Computed values

| compound | space group | method | remark | highest-frequency Γ mode without LO–TO splitting [1/cm] |
|---|---|---|---|---|
| intermetallic Mg4ZrZn5 | P4/mmm, no. 123 | PET-OMat-S (machine-learned potential) | without LO-TO splitting | 224 |
| HfZrSbAs | P-6m2, no. 187 | PBEsol | without LO-TO splitting | 261 |
| hafnium tantalum germanide (Hf2TaGe2) | P4/mbm, no. 127 | SevenNet-0 (machine-learned potential) | without LO-TO splitting | 218 |
| Sb4STe5 | Cm, no. 8 | SevenNet-0+D3(BJ) (machine-learned potential) | without LO-TO splitting | 207 |
| intermetallic CrCo5 | Cm, no. 8 | r2SCAN | doubtful; without LO-TO splitting | 295 |
| La5P4As | Immm, no. 71 | PBEsol | without LO-TO splitting | 264 |
| La2IrRhB2N2 | P-4m2 | PET-OMAD-S (machine-learned potential) | without LO-TO splitting | 980 |
| intermetallic NbV4W5 | P4/mmm, no. 123 | SevenNet-0 (machine-learned potential) | without LO-TO splitting | 243 |
| cesium mercury thallium chloride (CsHgTlCl6) | P312, no. 149 | PBEsol | without LO-TO splitting | 241 |
| strontium calcium indium nitride (SrCaInN) | Cmcm, no. 63 | PBEsol | without LO-TO splitting | 434 |
| lanthanum iron carbide (La3FeC3) | Cmcm, no. 63 | r2SCAN | doubtful; without LO-TO splitting | 645 |
| Y3Ni2AuIn3 | P-62m | PBEsol | without LO-TO splitting | 190 |
| Fe3AlSi2 | P4/mmm | MACE-MPA-0 (machine-learned potential) | without LO-TO splitting | 357 |
| intermetallic Ca2Rh | I4/mcm, no. 140 | PET-OMat-S (machine-learned potential) | without LO-TO splitting | 211 |
| FeIr3Ga2 | P4/mmm | PBEsol | without LO-TO splitting | 264 |
| intermetallic AuAg4Al | Cmmm, no. 65 | EAM (force field) | doubtful: it relaxed to a cell whose proportions differ from the given one's by over 8%; without LO-TO splitting | 227 |
| BaLaS2F | P4/nmm, no. 129 | PET-MAD-S 1.6 (machine-learned potential) | without LO-TO splitting | 369 |
| intermetallic Co4Cu | I4/m, no. 87 | SevenNet-l3i5 (machine-learned potential) | without LO-TO splitting | 235 |
| intermetallic La3Pd2CuIn3 | P-62m, no. 189 | PBEsol | without LO-TO splitting | 170 |
| intermetallic AgCu3Ni2Sn2 | R-3m, no. 166 | MACE-MPA-0 (machine-learned potential) | without LO-TO splitting | 186 |
| gold tin antimonide (AuSn4Sb) | C2/c, no. 15 | PET-OMAD-S (machine-learned potential) | without LO-TO splitting | 172 |
| WMoSiGe3 | Cm, no. 8 | MACE-MPA-0 (machine-learned potential) | without LO-TO splitting | 308 |
| ThTlTe2Br | P21/m, no. 11 | PET-OMat-S (machine-learned potential) | without LO-TO splitting | 181 |
| rubidium lithium fluoride (RbLi2F3) | Immm, no. 71 | SevenNet-l3i5 (machine-learned potential) | without LO-TO splitting | 431 |